O vacancy with 2 N in place of 2 O beside it near the interface of amorphous HfO2 on monolayer WS2, 1.1 angstroms inside the HfO2 (amorphous) from interface 1
functional: HSE06+D3(BJ)
remark: one site in one model; a metastable level; includes a wider rearrangement of the stack; this method missed its lab check
Fermi level at the +1/0 charge-state crossover, relative to the monolayer WS2 VBM: 0.46 eV